Within r2SCAN, Ba2PtGe (Amm2) is found to have a Ba 5p orbital occupancy per atom of 6.0, an E_F-referenced center of mass of the occupied Ba 5p partial DOS of -14.13 eV, a Pt 5d orbital occupancy per atom of 9.3, an E_F-referenced center of mass of the occupied Pt 5d partial DOS of -3.00 eV, a Ge 4s orbital occupancy per atom of 1.7 and an E_F-referenced center of mass of the occupied Ge 4s partial DOS of -8.24 eV.
Na2MnScSe4 (P2/m) was studied in r2SCAN, where its mean atomic volume equals 22.2 A^3/atom.
YRhPt2Ge2 (P-3m1) was studied in r2SCAN, where its (ρλ)_max (worst transport axis) equals 30.4 ×10⁻¹⁶ Ω m².
Within r2SCAN shifted to the HSE06 gap, SrZnF4 (I41/a) is found to have a refractive index in the long-wavelength limit of 1.46, a high-frequency dielectric constant of 2.13, a n at 589 nm of 1.47, a birefringence in the long-wavelength limit of 0.004, a 589 nm birefringence of 0.004 and an Abbe number of 97. As measured, it has a refractive index of 1.455 (at 589 nm).
Within r2SCAN, Ba2Rh4Si5 (Cmcm) is found to have an absorption cross section per unit volume of a small sphere in water from 400 to 700 nm of 12 μm²/μm³ and an absorption cross section per unit volume of a small sphere in water from 700 to 1350 nm of 3.9 μm²/μm³.
RhGa2 (Cmcm) was studied in r2SCAN, where its formation energy per atom equals -0.56 eV per atom.
Within r2SCAN, KH4F5 (I41/a) is found to have a rate of change of the band gap with pressure of 110 meV/GPa, a computed bandgap volume deformation potential α_V of -1.53 eV, a computed hydrostatic deformation potential of the lowest direct gap (dE/d ln V) of -1.54 eV and a bulk modulus (K) of 14.0 GPa.
BaCaZn3 (Cmcm) was studied in r2SCAN, where its plasma frequency ω_p equals 3.95 eV, its root mean square (RMS) electron velocity on the Fermi surface equals 4.56 ×10⁵ m/s, its bulk resistivity × electron mean free path equals 16.3 ×10⁻¹⁶ Ω m², its min. plasma freq. equals 3.35 eV, its maximum plasma frequency equals 4.27 eV and its ρ × λ (best axis) equals 13.9 ×10⁻¹⁶ Ω m².
Within r2SCAN+U+rVV10, TlBiVBr6 (P-31c) is found to have an ab-plane hole mass of 13 m_0 and a m_h* along c of 5.4 m_0.
Within r2SCAN+rVV10, Tl3Mg2NpSe6 (C2/m) is found to have an E above hull of 53 meV/atom, a cohesive energy E_c of 3.69 eV per atom and a crystallographic density D_x of 7.20 g/cm3.
MnGeO (Pmn21) was studied in r2SCAN, where its Bader partial charge averaged over Mn sites equals 1.19 e, its Bader partial charge averaged over Ge sites equals 0.13 e and its Bader partial charge averaged over O sites equals -1.32 e.
TiNb3Mo4 (Pmmm) was studied in r2SCAN, where its absorption cross section per unit volume of a small sphere in water from 400 to 700 nm equals 12 μm²/μm³ and its absorption cross section per unit volume of a small sphere in water from 700 to 1350 nm equals 3.7 μm²/μm³.
C6H8CuIN2 (P21/c) was studied in r2SCAN+rVV10, where its mean atoms-in-molecules (AIM) basin volume for N equals 14.9 Å^3, its mean atoms-in-molecules (AIM) basin volume for H equals 6.9 Å^3, its mean atoms-in-molecules (AIM) basin volume for Cu equals 14.1 Å^3, its mean atoms-in-molecules (AIM) basin volume for C equals 9.6 Å^3 and its mean atoms-in-molecules (AIM) basin volume for I equals 41.5 Å^3.
Within r2SCAN, HfTi4Bi (C2/m) is found to have a C46 of -0.1 GPa.
CuAl5 (P4/mmm) was studied in r2SCAN, where its EFG V_zz (Cu) equals 0.52 ×10²¹ V/m², its EFG asymmetry parameter η at the Cu site equals 0.00, its Cu quadrupolar coupling constant C_Q (absolute value) equals 2.79 MHz and its highest-frequency Cu NQR line equals 1.39 MHz.
Within r2SCAN+SOC, Au2Se (Pn-3m) is found to have a VB split-off energy of 0.36 eV, a VB spin splitting of 0.00 meV, a k-linear spin-splitting coefficient of the valence band of 0.00 eV Å, a SOC-induced conduction-band spin splitting of 0.00 meV and a coefficient α of the linear-in-k spin splitting in the conduction band of 0.00 eV Å.